Simulation summary

* Al2GaIn2As5 (Cm, No. 8), neutral As on the Al site (site 1 of 2), 30-atom cell, chemical potentials of the pure elements: GGA-PBEsol E_f 2.0 eV
* beta-silicon nitride, neutral vacant Si site, 28-atom simulation cell, N-rich chemical potentials: GGA-PBEsol E_f 9.0 eV
* Ge2SiC (P3m1, No. 156), neutral Ge on the C site, 36-atom cell, chemical potentials of the pure elements: LDA (remark: doubtful: it includes the strain energy of another functional's geometry) E_f -2.7 eV
* ordered Hf0.5Zr0.5N (P-6m2, No. 187), neutral vacant Zr site, 36-atom cell, chemical potentials of the pure elements: GGA-PBEsol E_f 4.4 eV
* ordered WSe1.75Te0.25 (P3m1, No. 156), neutral vacant W site (site 1 of 4), 36-atom cell, chemical potentials of the pure elements: r²SCAN+rVV10 E_f 3.5 eV
* ZnCdMg2O4 (Cm, No. 8), neutral vacant Mg site (site 2 of 2), 32-atom cell, chemical potentials of the pure elements: r²SCAN E_f 8.5 eV
* NiAs-type CuSn (P63/mmc, No. 194), neutral vacant Sn site, 32-atom simulation cell, Cu-rich chemical potentials: r²SCAN+D3(BJ)-ATM (remark: doubtful) E_f 1.7 eV
* copper indium diselenide (P-4m2, No. 115), neutral Se self-interstitial, 32-atom cell, chemical potentials of the pure elements: MACE-MPA-0 (machine-learned potential) E_f 1.3 eV
* ordered Sn0.5Si0.5O2 (Cmmm, No. 65), neutral vacant O site (next to 1 Si and 2 Sn), biaxial ε∥ = +2% on (001) ≡ {001}_tet, 24 atoms/cell, μi from the pure elements: GGA-PBEsol E_f 3.6 eV
* ScBiAl2O6 (R3), neutral Sc vacancy, 40-atom cell, from the pure elements: PET-OMat-S (machine-learned potential) E_f 10.5 eV
* InGaS2 (P-6m2), neutral Ga vacancy, 32-atom cell, from the pure elements: PBE+D3(BJ) E_f 3.1 eV
* Mo3WS6Se2 (Pmm2, No. 25), neutral S on the Mo site (next to 2 S and 4 Se), 24-atom cell, chemical potentials of the pure elements: PBE+D3(BJ) E_f 5.4 eV
* NbTaO5 (Pm, No. 6), neutral Ta self-interstitial, 28-atom cell, chemical potentials of the pure elements: optB88-vdW (remark: doubtful: it includes the strain energy of another functional's geometry) E_f 0.8 eV
* Cd3ZnS2Se2 (P1), neutral Zn vacancy, 32-atom cell, from the pure elements: PBE+D3(BJ) (remark: doubtful: it includes the strain energy of another functional's geometry) E_f 3.6 eV
* Al5GaAs6 (C2/m, No. 12), neutral Ga on the Al site (site 3 of 3), 36-atom cell, chemical potentials of the pure elements: PBE+D4 (remark: doubtful: it includes the strain energy of another functional's geometry) E_f 0.5 eV
* ordered Ga0.8Al0.2As (Cm, No. 8), neutral vacant As site (site 5 of 5), 30-atom cell, chemical potentials of the pure elements: MACE-MPA-0 (machine-learned potential) E_f 2.8 eV
* Mg2GeSiN4 (P21, No. 4), neutral vacant Mg site (site 2 of 2), 32-atom cell, chemical potentials of the pure elements: GGA-PBEsol E_f 6.5 eV
* CsIO3 (R3m), neutral O interstitial, 35-atom cell, from the pure elements: GGA-PBE (remark: doubtful: it includes the strain energy of another functional's geometry) E_f 1.2 eV
* tetragonal scheelite BiVO4 (I41/a), neutral V interstitial, 24-atom cell, from the pure elements: r²SCAN E_f -0.2 eV
* SnSi3Ge4 (P3m1), neutral Si vacancy (site 3 of 3), 32-atom cell, from the pure elements: LDA E_f 2.4 eV
* hexagonal GaInO3, neutral vacant Ga site, 30-atom cell, chemical potentials of the pure elements: GGA-PBEsol E_f 9.7 eV
* Cu6As2P3Br3 (R3), neutral Br-on-As antisite (site 2 of 2), 28-atom cell, from the pure elements: GGA-PBEsol (remark: doubtful: it includes the strain energy of another functional's geometry) E_f 0.4 eV
* MoW2Si6 (C222, No. 21), neutral vacant W site, 36-atom cell, chemical potentials of the pure elements: GGA-PBE (remark: doubtful: it includes the strain energy of another functional's geometry) E_f 2.1 eV
* TiZrHf2O8 (I-42m, No. 121), neutral vacant O site (3-fold site), 24-atom cell, chemical potentials of the pure elements: MACE-MPA-0 (machine-learned potential) E_f 5.4 eV